DFT results

* Y2ScAlO (#123): DFT (r2SCAN) field gradient Vzz (Al) -0.85 ×10²¹ V/m², field gradient's asymmetry (Al) 0.00, quadrupole coupling size (Al) 3.01 MHz, highest NQR line (Al) 0.902 MHz, field gradient Vzz (O) -0.89 ×10²¹ V/m², field gradient's asymmetry (O) 0.00
* Ta6VPt (Pm-3): DFT (r2SCAN) field gradient Vzz (Ta) 20.8 ×10²¹ V/m², field gradient's asymmetry (Ta) 0.38, quadrupole coupling size (Ta) 1590 MHz, highest NQR line (Ta) 336 MHz
* TlRu(HF2)F4 (#1): DFT (r2SCAN) field gradient Vzz (Tl) 5.65 ×10²¹ V/m², field gradient's asymmetry (Tl) 0.23, field gradient Vzz (Ru) -15.3 ×10²¹ V/m², field gradient's asymmetry (Ru) 0.74, quadrupole coupling size (Ru) 171 MHz, highest NQR line (Ru) 47.2 MHz
* K2PuSnS4 (#10): r2SCAN+rVV10 field gradient Vzz (Sn) 0.95 ×10²¹ V/m², field gradient's asymmetry (Sn) 0.94
* K2PbTh2Te6 (#12): r2SCAN+rVV10 field gradient Vzz (Th) 2.20 ×10²¹ V/m², field gradient's asymmetry (Th) 0.34, quadrupole coupling size (Th) 166 MHz, highest NQR line (Th) 48.7 MHz
* La2MgSi2 (P4/mbm): DFT (r2SCAN) field gradient Vzz (La) 8.84 ×10²¹ V/m², field gradient's asymmetry (La) 0.38, quadrupole coupling size (La) 44.0 MHz, highest NQR line (La) 9.29 MHz, field gradient Vzz (Mg) -0.11 ×10²¹ V/m², field gradient's asymmetry (Mg) 0.00
* Ba4GaBi8 (#25): r2SCAN+rVV10 field gradient Vzz (Ga) 2.14 ×10²¹ V/m², field gradient's asymmetry (Ga) 0.64, quadrupole coupling size (Ga) 8.87 MHz, highest NQR line (Ga) 4.72 MHz
* SrLaIn (Pnma): DFT (r2SCAN) field gradient Vzz (Sr) 0.87 ×10²¹ V/m², field gradient's asymmetry (Sr) 0.09, quadrupole coupling size (Sr) 6.39 MHz, highest NQR line (Sr) 1.06 MHz, field gradient Vzz (La) -3.25 ×10²¹ V/m², field gradient's asymmetry (La) 0.30
* DyPdPb (#189): DFT (r2SCAN) field gradient Vzz (Pb) -20.6 ×10²¹ V/m², field gradient's asymmetry (Pb) 0.25
* BaPdZn11 (#12): DFT (r2SCAN) field gradient Vzz (Ba) 8.41 ×10²¹ V/m², field gradient's asymmetry (Ba) 0.62, quadrupole coupling size (Ba) 48.0 MHz, highest NQR line (Ba) 25.5 MHz, field gradient Vzz (Pd) -1.05 ×10²¹ V/m², field gradient's asymmetry (Pd) 0.45
* Sc2Rh5GaB2 (#127): DFT (r2SCAN) field gradient Vzz (Sc) -1.95 ×10²¹ V/m², field gradient's asymmetry (Sc) 0.30, quadrupole coupling size (Sc) 10.3 MHz, highest NQR line (Sc) 2.20 MHz, field gradient Vzz (Ga) 5.39 ×10²¹ V/m², field gradient's asymmetry (Ga) 0.00
* LaCuAl3 (#107): DFT (r2SCAN) field gradient Vzz (La) 6.11 ×10²¹ V/m², field gradient's asymmetry (La) 0.00, quadrupole coupling size (La) 30.4 MHz, highest NQR line (La) 6.52 MHz, field gradient Vzz (Cu) 0.47 ×10²¹ V/m², field gradient's asymmetry (Cu) 0.00
* Rb2CdSnBr6 (#148): r2SCAN+rVV10 field gradient Vzz (Sn) 1.44 ×10²¹ V/m², field gradient's asymmetry (Sn) 0.00, field gradient Vzz (Br) 23.1 ×10²¹ V/m², field gradient's asymmetry (Br) 0.02, quadrupole coupling size (Br) 172 MHz, highest NQR line (Br) 86.2 MHz
* CdZn2(PO4)2 (#2): DFT (r2SCAN) field gradient Vzz (P) -1.34 ×10²¹ V/m², field gradient's asymmetry (P) 0.58
* La2NiBi (#62): r2SCAN+rVV10 field gradient Vzz (Ni) -11.4 ×10²¹ V/m², field gradient's asymmetry (Ni) 0.97, quadrupole coupling size (Ni) 44.7 MHz, highest NQR line (Ni) 25.6 MHz, field gradient Vzz (Bi) -11.6 ×10²¹ V/m², field gradient's asymmetry (Bi) 0.59
* Rb3DySc2Te6 (#12): r2SCAN+rVV10 field gradient Vzz (Sc) -0.13 ×10²¹ V/m², field gradient's asymmetry (Sc) 0.53, quadrupole coupling size (Sc) 0.691 MHz, highest NQR line (Sc) 0.144 MHz